amorphous Ga-Zn oxide (Ga:Zn = 2:1), O atom (bonded to 3 Ga; 3.19 Å from the defect) at an O vacancy holding one H (charge +1; as H on metal; the missing O was bonded to 2 Ga and 1 Zn; nearest metals Ga at 1.7 Å, Zn at 1.8 Å, Ga at 3.0 Å, Zn at 3.3 Å and Ga at 3.5 Å) / HSE06 on r2SCAN geometries (remark: such values missed their lab check; a learned potential made the glass) / quadrupole coupling C_Q of ¹⁷O 5.35 MHz
amorphous In-Ga-Zn oxide (In:Ga:Zn = 1:4:1), O atom (bonded to 3 Ga; 3.78 Å from the defect) at an O vacancy holding one H (charge +1; as H on metal; the missing O was bonded to 1 In and 3 Ga; nearest metals Ga at 1.9 Å, Ga at 2.1 Å, Ga at 2.5 Å, In at 2.5 Å and Ga at 3.2 Å) / HSE06 on r2SCAN geometries (remark: such values missed their lab check; a learned potential made the glass) / quadrupole coupling C_Q of ¹⁷O 4.73 MHz
amorphous ternary oxide containing indium and gallium in a mole ratio of 1 to 2, O atom (bonded to 2 In and 1 Ga at 1.84 to 2.12 Å), quenched structure 3, no defects / LAK on r2SCAN geometries (remark: such values missed their lab check; a learned potential made the glass) / quadrupole coupling C_Q of ¹⁷O 4.00 MHz
amorphous ternary oxide containing indium and zinc in a mole ratio of 1 to 2, O atom (bonded to 2 In and 2 Zn; 2.83 Å from the defect) at interstitial H (charge +1; as a hydroxyl; nearest metals Zn at 2.3 Å, Zn at 2.5 Å, In at 2.7 Å, In at 2.7 Å and In at 2.7 Å) / LAK on r2SCAN geometries (remark: such values missed their lab check; a learned potential made the glass) / quadrupole coupling C_Q of ¹⁷O -3.77 MHz